Computed values

Formula & Symmetry & System & Functional & Remark & Result \\
\hline
ZrTiCl4Br4 & P-1 & 2 + 2 superlattice & rev-vdW-DF2 & - & volume 28.6 Å³/atom \\
orthorhombic CoCuNiSn & No. 38 & 1:1 superlattice & PET-OMat-S (machine-learned potential) & - & bulk modulus 151 GPa \\
orthorhombic CdCo2CuFe2GaNi & No. 25 & 1:1 superlattice & MGGAC & - & theoretical band gap 0.00 eV \\
tetragonal CoFeGaMn & No. 119 & 3:3 superlattice & DFT (r2SCAN) & - & density 8.005 g/cm³; mean distance to the nearest neighbour 2.516 Å; lattice constant a 4.207 Å; lattice constant c 16.84 Å; mean distance from Mn to its 8 nearest neighbours 2.553 Å; mean distance from Fe to its 8 nearest neighbours 2.505 Å \\
orthorhombic Cs2PdSb2 & No. 63 & - & DFT (r2SCAN) & - & volume 40.1 Å³/atom \\
trigonal CSc2 & No. 164 & - & SOGGA & - & energy of formation -0.43 eV/atom \\
tetragonal Li4Ni & No. 139 & - & DFT (r2SCAN) & doubtful: it includes the strain energy of another functional's geometry & energy of formation 0.09 eV/atom \\
tetragonal HfMn2P2 & No. 139 & - & vdW-DF-cx & doubtful: it includes the strain energy of another functional's geometry & energy of formation -0.84 eV/atom \\